We ran r2SCAN+rVV10 on Sn substituting for In (site 2 of 3) in In3Ga3AlSb7 [Cm] (1 in 9) (remark: doubtful: the k-mesh, or the interpolation on it, may be too coarse) and found that its energy of substitution is 0.85 eV.

We ran MACE-MPA-0 (machine-learned potential) on Bi substituting for Pb (site 1 of 2) in SrCaPb2Te4 [P2/m] (1 in 8) and found that its energy of substitution is 1.08 eV.

When a gold dopant on a magnesium site (13-fold site) in Mg3RhAg2 [P4/mmm] (1 in every 12 substituted) is calculated with PBEsol, the energy of substitution is 0.65 eV.

When a hafnium dopant on a zirconium site (site 3 of 3) in Zr5Ru6Al [C2/m] (1 in every 10 substituted) is calculated with HSE06, the energy of substitution is -0.27 eV.

When a cadmium dopant on an aluminum site (14-fold site) in ScTiNi4Al2 [P4/mmm] (1 in every 8 substituted) is calculated with HSE06, the energy of substitution is 1.23 eV.

We ran OFR2 on a tellurium dopant on a tantalum site in gadolinium tantalate [P2/c] (1 in every 4 substituted) and found that its energy of substitution is 7.71 eV.

When a cadmium dopant on a tungsten site in WPt2 [Immm] (1 in every 9 substituted) is calculated with r2SCAN+SOC (remark: doubtful: it includes the strain energy of another functional's geometry), the energy of substitution is 1.00 eV.

When a tin dopant on a silicon site in pyrite-type SiN2 (1 in every 16 substituted) is calculated with r2SCAN+rVV10, the energy of substitution is 4.78 eV.

We ran MACE-MPA-0 (machine-learned potential) on a rhodium dopant on an indium site in fluorite-type AuIn2 (1 in every 16 substituted) and found that its energy of substitution is 1.09 eV.

We ran HSE06 on a chlorine dopant on a tellurium site (site 1 of 3) in a sheet of ordered WSe0.5Te1.5 (1 in every 18 substituted) (remark: doubtful: it includes the strain energy of another functional's geometry) and found that its energy of substitution is 0.74 eV.

We ran r²SCAN on a thallium dopant on an aluminum site (12-fold site) in Au7Al5 [C2/m] (1 in every 15 substituted) and found that its energy of substitution is 1.46 eV.

We ran PBEsol on Al substituting for Mg in MgPd4In3 [I4/mmm] (1 in 4) (remark: doubtful) and found that its energy of substitution is -0.06 eV.

When a carbon dopant on an arsenic site (site 2 of 2) in InGa2P2As [P3m1] (1 in every 6 substituted) is calculated with r²SCAN (remark: doubtful), the energy of substitution is 3.02 eV.

We ran MACE-MPA-0 (machine-learned potential) on a rhodium dopant on a silicon site in sinoite (disilicon dinitride oxide) (1 in every 12 substituted) and found that its energy of substitution is 7.67 eV.

When a niobium dopant on a magnesium site in wurtzite magnesium telluride (1 in every 24 substituted) is calculated with MACE-MPA-0+D3(BJ) (machine-learned potential), the energy of substitution is 3.85 eV.

We ran LDA on Li substituting for Mg (site 1 of 2) in MgBiO3 [R3] (1 in 8) (remark: doubtful: it includes the strain energy of another functional's geometry) and found that its energy of substitution is 2.78 eV.

We ran PBEsol on an yttrium dopant on a strontium site in infinite-layer SrCuO2 (1 in every 8 substituted) and found that its energy of substitution is -2.60 eV.

When Mn substituting for Co in Ca2CoC2N2 [C2/c] (1 in 4) is calculated with r²SCAN, the energy of substitution is -0.56 eV.

We ran r²SCAN on a nickel dopant on a cobalt site in Mn2CoIn [F-43m] (1 in every 8 substituted) (remark: doubtful) and found that its energy of substitution is -0.28 eV.

When an iron dopant on an indium site in zincblende indium(III) phosphide [F-43m] (1 in every 16 substituted) is calculated with r2SCAN+rVV10, the energy of substitution is 1.35 eV.

When a bismuth dopant on an arsenic site (site 3 of 5) in Ga6PAs5 [Pm] (1 in every 10 substituted) is calculated with r²SCAN, the energy of substitution is 1.48 eV.

When a gallium dopant on a zinc site in CdHg2ZnS4 [I-42m] (1 in every 4 substituted) is calculated with PBEsol, the energy of substitution is 0.57 eV.

We ran TM on a fluorine dopant on an oxygen site (4-fold site) in KLaTi2O6 [C2/m] (1 in every 18 substituted) (remark: doubtful: it includes the strain energy of another functional's geometry) and found that its energy of substitution is 0.52 eV.

When a gold dopant on a titanium site in anatase (titania) (1 in every 10 substituted) is calculated with MACE-MPA-0 (machine-learned potential), the energy of substitution is 10.60 eV.

We ran MACE-MPA-0 (machine-learned potential) on an yttrium dopant on a palladium site in δ-Pd2Al3 (1 in every 18 substituted) and found that its energy of substitution is 3.00 eV.

We ran PET-OMat-S (machine-learned potential) on an aluminum dopant on an iron site in Fe2CoPt3Ni2 [Pmmm] (1 in every 8 substituted) and found that its energy of substitution is -1.55 eV.

We ran HSE06 on an indium dopant on a tin site (11-fold site) in LaRhSn5 [P4/mmm] (1 in every 20 substituted) (remark: doubtful: it includes the strain energy of another functional's geometry) and found that its energy of substitution is -0.36 eV.

We ran HSE06 on an iron dopant on a platinum site (next to 2 In and 10 Pt) in Pt5In [P-62m] (1 in every 30 substituted) (remark: doubtful: it includes the strain energy of another functional's geometry) and found that its energy of substitution is -1.30 eV.

When La substituting for Sr (12-fold site) in Sr3Pt4Ge2 [C2/m] (1 in 9) is calculated with PET-OMat-S (machine-learned potential), the energy of substitution is -0.63 eV.

We ran MS-PBEl on Zr substituting for W (site 2 of 3) in W3MoCrN5 [P3m1] (1 in 12) (remark: doubtful: it includes the strain energy of another functional's geometry) and found that its energy of substitution is -3.79 eV.

When an antimony dopant on a tellurium site in Ag2CdSnTe4 [I-42m] (1 in every 16 substituted) is calculated with PET-OMat-S (machine-learned potential), the energy of substitution is 0.93 eV.

When a ruthenium dopant on a cobalt site in Hf2MnCo3 [R-3m] (1 in every 12 substituted) is calculated with PBEsol, the energy of substitution is 0.00 eV.